DFT results

formula; system; method; remark; segregation energy from a substitutional site in bulk Mo (negative if bound) [eV]
Rh at the Σ13 (431)[1̄11] symmetric tilt grain boundary in bcc Mo; solute on the Mo site 2.3 Å away from the interface plane, boundary area of 1.01 nm² per solute atom; DFT-r2SCAN; this method missed its lab check; -0.58